Compound; Case; Functional; Si–Cl(leaving group) Wiberg bond index; IAO-derived charge of the silicon center [e]; Charge of the departing Cl atom in the intrinsic atomic orbital basis [e]; Bond order (Wiberg) of the new Si–F linkage
the intermediate in the aqueous cleavage of the Si-Cl bond of Si(SiH3)3-Cl (a cluster model of silicon after a halogen's etch) by HF2⁻; "6 further explicit waters, etchant at 1 mol/L, associative path; at this point: adduct"; ωB97M-V/SMD//B3LYP-D4; 0.33; 0.41; -0.66; 0.40